DFT results

With DD-PBE0, we obtain for substitutional F at the O site in a-InGaZnO with In:Ga:Zn = 2:1:1 (at an O site originally bonded to Ga at 1.79 Å, Zn at 1.93 Å, In at 2.08 Å) (remark: a learned potential made the glass; not checked against measurements; one site in one model) a transition level below conduction band (+1/-1) of -0.95 eV.

Calculations on interstitial O in amorphous In-Ga oxide (In:Ga = 1:1) (at a site where it rests at charge 0 as a peroxide ion, with O bonded to Ga at 1.92 Å, In at 2.27 Å, and O bonded to Ga at 1.91 Å, Ga at 2.05 Å) with hybrid DFT (HSE06) (remark: a learned potential made the glass; not checked against measurements, and a related check on crystals missed; a single hole may be bound too weakly; one site in one model) yield a transition level below conduction band (0/-1) of 0.19 eV, a transition level below conduction band (-1/-2) of 1.11 eV, a transition level above valence band (0/-1) of 2.45 eV and a transition level above valence band (-1/-2) of 1.52 eV.

Calculations on substitutional F at the O site in a-InGaZnO with In:Ga:Zn = 2:1:2 (at an O site originally bonded to Ga at 1.80 Å, Zn at 1.96 Å, In at 2.10 Å) with HISS (remark: a learned potential made the glass; not checked against measurements; one site in one model) yield a transition level below conduction band (+1/-1) of -0.53 eV.

Calculations on O_i in a-In-Ga-Zn-O (In:Ga:Zn = 1:1:4) (at a site where it rests at charge 0 as a peroxide ion, with O bonded to Zn at 1.94 Å, Zn at 2.02 Å, Zn at 2.26 Å, and O bonded to In at 2.11 Å, In at 2.19 Å) with DFT (r2SCAN) (remark: a learned potential made the glass; not checked against measurements, and a related check on crystals missed; the RPA puts such levels lower in energy; one site in one model) yield a transition level below conduction band (0/-2) of 0.59 eV.

Calculations on N_O in amorphous In-Zn oxide (In:Zn = 1:3) (at an O site originally bonded to Zn at 1.93 Å, Zn at 1.96 Å, In at 2.17 Å, Zn at 2.19 Å) with hybrid DFT (HSE06) (remark: a learned potential made the glass; not checked against measurements, and a related check on crystals missed; the RPA puts such levels lower in energy; one site in one model) yield a transition level below conduction band (+1/-1) of 0.43 eV.

With DD-PBE0, we obtain for N on O's site in amorphous In-Ga-Zn oxide (In:Ga:Zn = 1:2:1) (at an O site originally bonded to Zn at 1.87 Å, Zn at 1.91 Å, In at 1.99 Å) (remark: a learned potential made the glass; not checked against measurements, and a related check on crystals missed; one site in one model; includes a lasting rearrangement of the glass) a transition level below conduction band (+1/-1) of 1.34 eV and a transition level above valence band (+1/-1) of 2.60 eV.

With HISS, we obtain for interstitial H in amorphous In-Ga-Zn oxide (In:Ga:Zn = 1:3:2) (mean over samples) (remark: a learned potential made the glass; not checked against measurements; some of its traps are shallow in r2SCAN, and may ionise in a larger cell) a transition level below conduction band (+1/-1, between each charge's most stable site) of -0.02 eV.

With DFT (r2SCAN), we obtain for substitutional N at the O site in a-InGaZnO with In:Ga:Zn = 5:1:3 (at an O site originally bonded to Zn at 1.91 Å, Zn at 1.98 Å, In at 2.16 Å, In at 2.23 Å) (remark: a learned potential made the glass; not checked against measurements, and a related check on crystals missed; the RPA puts such levels lower in energy; one site in one model) a transition level below conduction band (+1/-1) of 0.65 eV.